Computed values

Q: What does r²SCAN give for an O atom (bonded to 3 In and 1 Ga; 3.19 Å from the defect) at interstitial H (charge +1; as a hydroxyl; nearest metals Zn at 2.3 Å, Zn at 2.3 Å, Zn at 2.5 Å, In at 2.6 Å and Ga at 2.9 Å) in amorphous InGaZnO4 (remark: such values missed their lab check; a learned potential made the glass)?
A: The ¹⁷O quadrupolar coupling constant C_Q is 1.98 MHz and the asymmetry η_Q of the quadrupole coupling tensor is 0.67.